We ran DFT (r2SCAN) on Pd5Au3 (I4/mmm, No. 139) (remark: doubtful) and found that its electronic DOS in a window of about ±0.4 eV centered on the Fermi energy is 0.810 states/eV per atom.

We ran DFT (LDA) on ZrMoS4 (P-6m2, No. 187) and found that its electronic DOS in a window of about ±0.4 eV centered on the Fermi energy is 0.195 states/eV per atom.

We ran DFT-PBE on W-site Nb in TaWMoN3 (R3, No. 146) (+0.75% biaxial strain in the (0001) plane, 1/4 doping) and found that its electronic DOS in a window of about ±0.4 eV centered on the Fermi energy is 0.473 states/eV per atom.

We ran DFT-PBEsol on Fe2PdPtNi4 (Pmm2, No. 25) and found that its electronic DOS in a window of about ±0.4 eV centered on the Fermi energy is 0.938 states/eV per atom, its spin polarization around the Fermi energy is -56.46 % and its max. atomic spin moment ms is 3.016 Bohr magnetons.

When a neutral Se vacancy (site 1 of 5) in Ti2Pt3Se10 (P-3m1, No. 164) (calculated in a cell of 45 atoms) is calculated with GFN1-xTB (tight binding), the electronic DOS in a window of about ±0.4 eV centered on the Fermi energy is 0.674 states/eV per atom.

We ran DFT (LDA) on the (10-10) surface of WN (P63mc) (7.5 Å film) and found that its electronic DOS in a window of about ±0.4 eV centered on the Fermi energy is 0.574 states/eV per atom.

We ran revPBE on rutile ruthenia and found that its electronic DOS in a window of about ±0.4 eV centered on the Fermi energy is 0.619 states/eV per atom.

When C-site B (site 4 of 5) in Al4HfZrC5 (R3m, No. 160) (on 1 of 15 sublattice sites) is calculated with DFT-PBEsol, the electronic DOS in a window of about ±0.4 eV centered on the Fermi energy is 0.213 states/eV per atom.